First-principles data

| crystal | space group | system | functional | remark | ⁶⁹Ga isotropic hyperfine coupling [MHz] | ⁶⁹Ga anisotropic hyperfine parameter b (A∥ = a + 2b) [MHz] |
|---|---|---|---|---|---|---|
| wurtzite GaN | P63mc, hexagonal | Ag_Ga, charge 0, spin 1, about Cs symmetry, nucleus: Ga with 4 N at 1.92 to 1.96 Å, 3.86 Å from the atom with the most spin, mean of 2 alike | r2SCAN on HSE06 geometries | the isotropic part lacks core polarization; in a test radical the isotropic part was over 25% off the all-electron value | -13.9 | 1.37 |